[PBEsol+U] YbOBr (space group P4/nmm): high-frequency dielectric constant ε∞ = 4.55, lattice contribution to the static dielectric constant = 10.8, index of refraction (n) = 2.13, birefringence Δn = 0.277, sub-bandgap reflectance = 0.131, optical polarizability = 7.69 Å³ per formula unit
[r2SCAN and r2SCAN+rVV10] C6H6Li2O6 (space group C2/m): high-frequency dielectric constant ε∞ = 3.18, lattice contribution to the static dielectric constant = 2.69, index of refraction (n) = 1.78, birefringence Δn = 0.072, sub-bandgap reflectance = 0.079, optical polarizability = 17.5 Å³ per formula unit
[r2SCAN+rVV10 and HSE06] C4H7CuNO5 (space group P2_1/c, no. 14): high-frequency dielectric constant ε∞ = 2.55, lattice contribution to the static dielectric constant = 1.38, index of refraction (n) = 1.60, birefringence Δn = 0.052, sub-bandgap reflectance = 0.053, optical polarizability = 13.2 Å³ per formula unit
[HSE06] CaMg2BiP (space group P3m1, no. 156): high-frequency dielectric constant ε∞ = 8.83, index of refraction (n) = 2.97, birefringence Δn = 0.043, sub-bandgap reflectance = 0.247, optical polarizability = 21.9 Å³ per formula unit
[r2SCAN and r2SCAN+rVV10] SrLaAgTeSe2 (space group Cmcm, no. 63): high-frequency dielectric constant ε∞ = 6.50, lattice contribution to the static dielectric constant = 7.86, index of refraction (n) = 2.55, birefringence Δn = 0.172, sub-bandgap reflectance = 0.191, optical polarizability = 27.7 Å³ per formula unit
[HSE06] NbO(PO4) (space group P4/n): high-frequency dielectric constant ε∞ = 3.60, index of refraction (n) = 1.90, birefringence Δn = 0.008, sub-bandgap reflectance = 0.096, optical polarizability = 9.37 Å³ per formula unit
[r2SCAN+U and HSE06] NiAlF5 (space group Immm, no. 71): high-frequency dielectric constant ε∞ = 2.09, lattice contribution to the static dielectric constant = 4.27, index of refraction (n) = 1.45, birefringence Δn = 0.035, sub-bandgap reflectance = 0.033, optical polarizability = 5.05 Å³ per formula unit
[HSE06] CaScF5 (space group Immm, no. 71): high-frequency dielectric constant ε∞ = 1.99, index of refraction (n) = 1.41, birefringence Δn = 0.030, sub-bandgap reflectance = 0.029, optical polarizability = 6.61 Å³ per formula unit